DFT results

compound & symmetry & system & theory & remark & result \\
\hline
Ag1 Cu1 Ge1 Te4 Zn1 & I$\bar{4}$ & - & BEEF-vdW & - & average DOS within approximately ±0.2 eV of the Fermi level 0.103 states/eV per atom \\
WTiIr2O8 & Cmm2 & - & SCAN & doubtful: it includes the strain energy of another functional's geometry & enthalpy of formation -1.86 eV atom⁻¹ \\
La2As4O8BrCl & I4/mmm & - & MACE-MPA-0 (machine-learned potential) & without LO-TO splitting & highest-frequency Γ mode without LO–TO splitting 532 cm^-1 \\
As2 Cs1 Mg3 P1 Zn1 & Pmm2 & - & DFT-LDA & - & calculated bandgap energy 0.95 eV \\
Al7 As2 N2 P3 & R3m & - & HSE06 hybrid DFT & - & calculated smallest direct gap 0.326 eV \\
C$_{14}$H$_{12}$O$_{8}$S$_{4}$ & P$\bar{1}$ & - & r2SCAN+D4 & - & harmonic average of the effective mass of holes over crystal directions 2.211 m₀ \\
Sc1 Ti1 Zr6 & P$\bar{6}$m2 & - & SCAN+rVV10 & doubtful: it includes the strain energy of another functional's geometry & enthalpy of formation 0.00 eV atom⁻¹ \\
Ag1 In3 Ni8 & R3m & cell parameters taken from AgCu$_{8}$In$_{3}$ & r2SCAN meta-GGA & - & magnetic moment per atom 0.26 μ_B/atom \\